DFT results

revPBE gives a 2D form of NbSe<sub>2</sub> a work function Φ of 5.44 eV.

PET-MAD-S 1.6 (machine-learned potential) gives PdAu (R-3m) ((0001) biaxial strain, ε = +1.6%) a softest optical mode frequency at q = 0 (negative if unstable) of 99.76 cm^-1.

MACE-MPA-0 (machine-learned potential) predicts that Sc<sub>2</sub>Ga<sub>2</sub>As<sub>3</sub>N (I4/mmm) has a formation energy per atom of -0.62 eV per atom.

PBE+D3(BJ) gives Al<sub>3</sub>Ga<sub>3</sub>N<sub>4</sub>As<sub>2</sub> (Amm2) a computed band gap of 0.00 eV.

PBE gives Dy<sub>2</sub>Fe<sub>11</sub>Co<sub>6</sub>B<sub>3</sub> (R-3m) a lattice parameter along the a axis of 8.667 Å and a c of 12.43 Å.

AM05 gives Fe<sub>4</sub>CoPd<sub>5</sub> (P4/mmm) a N(E) within ~0.2 eV of E<sub>F</sub> of 0.801 states/eV per atom, a spin polarisation near the Fermi level of -63.42 % and a maximum site-projected spin moment of 2.871 μB.

PET-OMat-S (machine-learned potential) gives Pt3Ir5Si8 (Cm) a mean atomic volume of 14.8 Å3/atom.

LDA gives Pb<sub>2</sub>CdSn<sub>2</sub>Te<sub>5</sub> (P4mm) (remark: doubtful: it includes the strain energy of another functional's geometry) a formation energy per atom of -0.12 eV per atom.

PBEsol gives Ba<sub>2</sub>FeVO<sub>6</sub> (Pmm2) (-0.8% axial strain in the [100] direction) a mean atomic volume of 12.4 Å3/atom.

LDA gives α-MnTe ((0001) biaxial strain, ε = -3%) (remark: doubtful) a N(E) within ~0.2 eV of E<sub>F</sub> of 0.245 states/eV per atom.

HSE03 gives Ta2SSe3 (P3m1) a computed band gap of 0.00 eV.

GFN1-xTB (tight binding) predicts that InGa<sub>2</sub>P<sub>3</sub> (P3m1) ((11-20) biaxial strain, ε = -1.2%) has a softest optical mode frequency at q = 0 (negative if unstable) of 48.50 cm^-1.

PBEsol gives Ti<sub>4</sub>GeSi<sub>7</sub> (C2) (-1.2% axial strain in the [010] direction) a N(E) within ~0.4 eV of E<sub>F</sub> of 0.349 states/eV per atom, a strain-induced change in total energy of 2.150 meV atom⁻¹ and a tension-positive uniaxial stress of -4.104 GPa.

MACE-MPA-0 (machine-learned potential) gives NiCu<sub>3</sub> (Pmmm) ((001) biaxial strain, ε = -3.6%) a strain-induced change in total energy of 25.96 meV atom⁻¹ and a direction-averaged in-plane stress σ<sub>ip</sub> (positive for tension) of -10.17 GPa.

PET-OMAD-S (machine-learned potential) gives CSi<sub>3</sub> (P3m1) a mean atomic volume of 14.5 Å3/atom.

PBEsol predicts that In2AlP2As (P3m1) has a formation energy per atom of -0.27 eV per atom.

PBE gives Mg<sub>5</sub>ZnO<sub>6</sub> (C2/m) ((010) biaxial strain, ε = -1.5%) a distance from O to its farthest first-shell neighbor of 2.156 Å and a (010) out-of-plane strain of 0.765 %.

MACE-MPA-0 (machine-learned potential) predicts that BaGeO<sub>2</sub>S (P4/mmm) has a bulk modulus of 97 GPa.

PET-OMAD-S (machine-learned potential) gives B2 ScRu ((111) biaxial strain, ε = +2%) a softest optical mode frequency at q = 0 (negative if unstable) of 202.4 cm^-1.

PBEsol gives InGaAl4P6 (C222) (-0.75% uniaxial strain along [010]) a mean atomic volume of 21.1 Å3/atom.

PBEsol predicts that Ta<sub>4</sub>Nb<sub>4</sub>SiCN<sub>4</sub> (C222) has a N(E) within ~0.4 eV of E<sub>F</sub> of 0.426 states/eV per atom.

MACE-MPA-0 (machine-learned potential) predicts that RhCu<sub>3</sub>Al<sub>8</sub> (C2) ((001) biaxial strain, ε = +2.4%) has a mean atomic volume of 15.4 Å3/atom.

LAK predicts that PNb2VO10 (Pm) (remark: doubtful) has a hole effective mass (harmonic mean over directions) of 4.436 m₀.

PBEsol predicts that BaGa<sub>2</sub>HfO<sub>6</sub> (I-42m) has a formation energy per atom of -2.42 eV per atom.